First-principles data

At the DD-r2SCANH level, LaHCl$_2$ (P6$_3$/mmc, No. 194) shows a theoretical widest gap near the Fermi level of 6.953 eV and a theoretical gap between filled and empty levels of 6.953 eV.
At the DFT-HSE06 level, a neutral Ga-on-Sb antisite (site 3 of 4) in Ga3Al3As2Sb4 (Pm) (24-atom cell) shows a theoretical widest gap near the Fermi level of 0.397 eV and a theoretical gap between filled and empty levels of 0.000 eV.